Computed values

According to PBEsol+DMFT, O-site C (C_O) (site 3 of 4) in NbVO5 in Pnma (sublattice concentration 1/20) has a largest persistent d-electron local moment in the paramagnet of 0.279 μB and a highest instantaneous on-site magnetic moment of the d electrons of 1.531 μB.
At the PBEsol+DMFT level, Ti2MnFe (110) in Fm-3m (d_slab = 8.3 Å) shows a largest persistent d-electron local moment in the paramagnet of 2.341 μB and a highest instantaneous on-site magnetic moment of the d electrons of 2.873 μB.
According to PBEsol+DMFT, Mo-site Na (Na_Mo) in β-MoB2 (sublattice concentration 1/8) has a largest persistent d-electron local moment in the paramagnet of 0.104 μB and a highest instantaneous on-site magnetic moment of the d electrons of 1.730 μB.
According to PBEsol+DMFT, FeCo2Si2 in Pmma has a largest persistent d-electron local moment in the paramagnet of 1.688 μB and a highest instantaneous on-site magnetic moment of the d electrons of 2.213 μB.
At the PBEsol+DMFT level, Zr2TiGa2 (101) in P4/mbm (d_slab = 6.6 Å) shows a largest persistent d-electron local moment in the paramagnet of 0.446 μB, a highest instantaneous on-site magnetic moment of the d electrons of 1.690 μB and a mass enhancement m*/m of 1.170.
At the PBEsol+DMFT level, Ga substituting for Fe in Ba3CaFe2O9 in P-3m1 (1 in 6) shows a largest persistent d-electron local moment in the paramagnet of 2.871 μB and a highest instantaneous on-site magnetic moment of the d electrons of 3.142 μB.
According to PBEsol+DMFT, Ta2Cr (001) in I4/mmm (d_slab = 9.7 Å) has a largest persistent d-electron local moment in the paramagnet of 0.140 μB, a highest instantaneous on-site magnetic moment of the d electrons of 1.788 μB and a mass enhancement m*/m of 1.087.
According to PBEsol+DMFT, a (001)-cut slab of Ti5Ru6As (≈13-Å-thick layer with the outermost Ti substituted by Hf, indices in the ordered crystal's lattice basis) has a largest persistent d-electron local moment in the paramagnet of 0.064 μB, a highest instantaneous on-site magnetic moment of the d electrons of 1.540 μB and a mass enhancement m*/m of 1.077.